Computed values

formula; space group; system; theory; remark; result
Pt3S6Se2Sn; P3m1; -; MACE-MPA-0+D3(BJ) (machine-learned potential); -; lowest optical phonon at the zone centre (negative if imaginary) 20.04 cm⁻¹
AuBaSn; P63/mmc; (11-20) in-plane biaxial strain of +1.5%; PET-MAD-S 1.6 (machine-learned potential); -; volume 32 Å³/atom
Li6S2Se; I4/mmm; (001) in-plane biaxial strain of -1.5%; DFT (PBEsol); -; "energy relative to the unstrained cell 2.037 meV/atom; mean in-plane stress, positive in tension -1.398 GPa"
BaKSb; P4/nmm; -; r2SCAN meta-GGA; doubtful; hole mass (harmonic mean over directions) 1.098 m_e
N2NbTiZr2; Amm2; lattice parameters set to HfZr2TiN2 values; LAK; -; density of states within about 0.2 eV of the Fermi level 0.424 states/eV per atom
Cu3Se3TeV; R3m; lattice parameters set to Cu3VS3Te values; HSE06 hybrid DFT; -; lowest optical phonon at the zone centre (negative if imaginary) 61.82 cm⁻¹
Ge2Ni2PdRh; P4mm; -; DFT (PBEsol); -; "density of states within about 0.2 eV of the Fermi level 0.389 states/eV per atom; shear modulus (Hill average) 61.72 GPa; Young's modulus (Hill average) 168.2 GPa; elastic constant C11 242.7 GPa; elastic constant C12 190.6 GPa; elastic constant C13 161.3 GPa"
MnNbO6V; P1; lattice parameters set to CuNbVO6 values; vdW-DF-C09; -; computed band gap 0.3 eV
Mg5O6Zn; P-6m2; under an applied pressure of 8 GPa; DFT (PBEsol); -; "lowest optical phonon at the zone centre (negative if imaginary) 117.8 cm⁻¹; mean lattice thermal conductivity at 300 K 36.60 W/(m K); lattice thermal conductivity across the c axis at 300 K 34.19 W/(m K); lattice thermal conductivity along the c axis at 300 K 41.42 W/(m K); mean lattice thermal conductivity at 300 K with a single isotope of each element 38.49 W/(m K)"
As2Se3; P-3m1; at 2 GPa; r²SCAN+D3(BJ); without LO-TO splitting; highest zone-center phonon 268 cm-1
AgAuO2; Pmna; -; HSE12s+SOC; -; computed smallest direct gap 2.413 eV
CaCu2Ge2Y; P-3m1; -; HSEsol; -; lowest optical phonon at the zone centre (negative if imaginary) 44.59 cm⁻¹
ordered CsIn0.5Ga0.5Se2; C2; -; DFT (PBEsol); -; formation energy -0.9 eV/atom
Cl4F2GeRb2; C2/m; -; PET-MAD-S 1.6 (machine-learned potential); -; volume 25 Å³/atom
Cd2Zn3Al; R-3m; -; DFT (PBEsol); -; volume 17 Å³/atom
MgY3O; Pm-3m; -; DFT (PBEsol); -; "density of states within about 0.2 eV of the Fermi level 0.672 states/eV per atom; shear modulus (Hill average) 50.49 GPa; Young's modulus (Hill average) 123.3 GPa; elastic constant C11 133.4 GPa; elastic constant C12 43.61 GPa; elastic constant C44 54.62 GPa"